Computed values

formula, space group, functional, result
rhombohedral Ba₂AsBr, R-3m, "r²SCAN+rVV10, averaged at 300 K", avg. m_h* 3.11 mₑ
tetragonal lutetium oxide iodide (LuOI), P4/nmm, "a calculation of effective masses (r²SCAN on HSE06+D3's structure, without spin-orbit coupling)", "avg. m_h* 0.64 mₑ; m*_DOS,e 4.55 mₑ; effective electron mass m_n* in the direction of lowest mass 1.59 mₑ; electron effective mass in the heaviest direction 3.52 mₑ; energy separation to the next conduction band at the CBM 0.04 eV; m*_DOS,h 3.21 mₑ"
Ge2SiH, P1, "r²SCAN+rVV10, averaged at 300 K", avg. m_h* 0.48 mₑ
rhombohedral plumbous oxide (PbO), R-3, "PBE, averaged at 300 K", avg. m_h* 1.557 mₑ